Zr2GeSi3N8 (space group C2/m); DFT-PBE (remark: doubtful: the cell and its end members may not have kept one structure); mixing energy relative to Ge$_3$Si$_3$N$_8$ and Zr$_3$Si$_3$N$_8$ in the R$\bar{3}$m structure 62.54 meV atom⁻¹